Simulation summary

La2AcTaNb2O12 [Cc, #9]; DD-r2SCANH with spin-orbit coupling; calculated bandgap energy: 5.2 eV
Cs2Cd2InAlTe6 [C2/c, #15]; HSE06; calculated bandgap energy: 2.2 eV